Calculated properties

With r2SCAN, we obtain for Sc4Zn3In (R-3m) an average volume of scandium atoms by Bader partitioning of 12.6 Å³, an average volume of zinc atoms by Bader partitioning of 24.8 Å³ and an average volume of indium atoms by Bader partitioning of 30.9 Å³.
With r2SCAN, we obtain for Hf5MnRh4 (P4/mmm) an average volume of hafnium atoms by Bader partitioning of 13.5 Å³, an average volume of manganese atoms by Bader partitioning of 17.4 Å³ and an average volume of rhodium atoms by Bader partitioning of 21.0 Å³.
Calculations on ordered Sr0.5Ca0.5S (P4/nmm) with r²SCAN+rVV10 yield an average volume of strontium atoms by Bader partitioning of 18.1 Å³, an average volume of calcium atoms by Bader partitioning of 13.8 Å³ and an average volume of sulfur atoms by Bader partitioning of 34.3 Å³.
With r²SCAN+U, we obtain for Sr3NiIr2O9 (P-3m1) an average volume of strontium atoms by Bader partitioning of 15.9 Å³, an average volume of nickel atoms by Bader partitioning of 8.0 Å³, an average volume of iridium atoms by Bader partitioning of 10.7 Å³ and an average volume of oxygen atoms by Bader partitioning of 11.9 Å³.
With r2SCAN, we obtain for W2Pd3Pt (Pmm2) an average volume of tungsten atoms by Bader partitioning of 13.9 Å³, an average volume of palladium atoms by Bader partitioning of 14.9 Å³ and an average volume of platinum atoms by Bader partitioning of 16.9 Å³.
With r2SCAN, we obtain for Ti2Fe2Ir2GaAl (P-4m2) an average volume of titanium atoms by Bader partitioning of 8.6 Å³, an average volume of iron atoms by Bader partitioning of 13.2 Å³, an average volume of iridium atoms by Bader partitioning of 22.7 Å³, an average volume of gallium atoms by Bader partitioning of 11.4 Å³ and an average volume of aluminum atoms by Bader partitioning of 5.0 Å³.
With r²SCAN+U, we obtain for MgCo4P12O36 (P1) an average volume of magnesium atoms by Bader partitioning of 4.9 Å³, an average volume of cobalt atoms by Bader partitioning of 8.7 Å³, an average volume of phosphorus atoms by Bader partitioning of 2.9 Å³ and an average volume of oxygen atoms by Bader partitioning of 15.5 Å³.
Calculations on Re2NS2Cl11 (C2/c) with r²SCAN+rVV10 yield an average volume of rhenium atoms by Bader partitioning of 12.8 Å³, an average volume of nitrogen atoms by Bader partitioning of 16.5 Å³, an average volume of sulfur atoms by Bader partitioning of 18.2 Å³ and an average volume of chlorine atoms by Bader partitioning of 28.4 Å³.
Calculations on V6AlAs (Pm-3) with r2SCAN yield an average volume of vanadium atoms by Bader partitioning of 12.4 Å³, an average volume of aluminum atoms by Bader partitioning of 13.9 Å³ and an average volume of arsenic atoms by Bader partitioning of 18.8 Å³.
With r²SCAN+rVV10, we obtain for Cs4YbSn3Se9 (R3) an average volume of cesium atoms by Bader partitioning of 38.0 Å³, an average volume of ytterbium atoms by Bader partitioning of 17.1 Å³, an average volume of tin atoms by Bader partitioning of 21.3 Å³ and an average volume of selenium atoms by Bader partitioning of 37.4 Å³.
Calculations on CaNiAs2 (Cmcm) with r2SCAN yield an average volume of calcium atoms by Bader partitioning of 13.7 Å³, an average volume of nickel atoms by Bader partitioning of 13.7 Å³ and an average volume of arsenic atoms by Bader partitioning of 23.7 Å³.
Calculations on Hf2AgIn3 (P4/mmm) with r2SCAN yield an average volume of hafnium atoms by Bader partitioning of 18.6 Å³, an average volume of silver atoms by Bader partitioning of 19.7 Å³ and an average volume of indium atoms by Bader partitioning of 22.7 Å³.
With r2SCAN, we obtain for BaSrAl4 (Imm2) an average volume of barium atoms by Bader partitioning of 27.9 Å³, an average volume of strontium atoms by Bader partitioning of 20.9 Å³ and an average volume of aluminum atoms by Bader partitioning of 27.2 Å³.
Calculations on AgAlGe2O6 (C2/c) with r2SCAN yield an average volume of silver atoms by Bader partitioning of 19.6 Å³, an average volume of aluminum atoms by Bader partitioning of 3.6 Å³, an average volume of germanium atoms by Bader partitioning of 7.8 Å³ and an average volume of oxygen atoms by Bader partitioning of 16.5 Å³.
Calculations on MgCN2 (R-3m) with r2SCAN yield an average volume of magnesium atoms by Bader partitioning of 5.0 Å³, an average volume of carbon atoms by Bader partitioning of 6.0 Å³ and an average volume of nitrogen atoms by Bader partitioning of 16.2 Å³.
With r2SCAN, we obtain for VMn2Al3 (P4mm) an average volume of vanadium atoms by Bader partitioning of 12.5 Å³, an average volume of manganese atoms by Bader partitioning of 16.4 Å³ and an average volume of aluminum atoms by Bader partitioning of 13.2 Å³.
Calculations on Fr2EuBr4 (I4/mmm) with r²SCAN+rVV10 yield an average volume of francium atoms by Bader partitioning of 46.8 Å³, an average volume of europium atoms by Bader partitioning of 20.0 Å³ and an average volume of bromine atoms by Bader partitioning of 44.4 Å³.
Calculations on CaAgScCl6 (P-31c) with r²SCAN+rVV10 yield an average volume of silver atoms by Bader partitioning of 19.8 Å³, an average volume of calcium atoms by Bader partitioning of 13.0 Å³, an average volume of scandium atoms by Bader partitioning of 9.6 Å³ and an average volume of chlorine atoms by Bader partitioning of 30.1 Å³.
Calculations on Ca3Pt6Si2 (Im-3m) with r2SCAN yield an average volume of calcium atoms by Bader partitioning of 13.7 Å³, an average volume of platinum atoms by Bader partitioning of 22.3 Å³ and an average volume of silicon atoms by Bader partitioning of 13.2 Å³.
With r²SCAN+rVV10, we obtain for Ba3Sn2Bi3 (C2/m) an average volume of barium atoms by Bader partitioning of 30.0 Å³, an average volume of tin atoms by Bader partitioning of 37.7 Å³ and an average volume of bismuth atoms by Bader partitioning of 44.8 Å³.
Calculations on Sc3PS2 (P-3m1) with r2SCAN yield an average volume of scandium atoms by Bader partitioning of 10.7 Å³, an average volume of phosphorus atoms by Bader partitioning of 26.3 Å³ and an average volume of sulfur atoms by Bader partitioning of 25.1 Å³.
With r2SCAN, we obtain for Ti3Ni4P4 (Pm) an average volume of titanium atoms by Bader partitioning of 9.4 Å³, an average volume of nickel atoms by Bader partitioning of 11.6 Å³ and an average volume of phosphorus atoms by Bader partitioning of 17.4 Å³.
Calculations on Ca2RuInN (P4/mmm) with r2SCAN yield an average volume of calcium atoms by Bader partitioning of 13.2 Å³, an average volume of ruthenium atoms by Bader partitioning of 24.8 Å³, an average volume of indium atoms by Bader partitioning of 33.5 Å³ and an average volume of nitrogen atoms by Bader partitioning of 12.9 Å³.
Calculations on BaAg2Ga2 (P4/nmm) with r2SCAN yield an average volume of barium atoms by Bader partitioning of 26.8 Å³, an average volume of silver atoms by Bader partitioning of 24.4 Å³ and an average volume of gallium atoms by Bader partitioning of 21.0 Å³.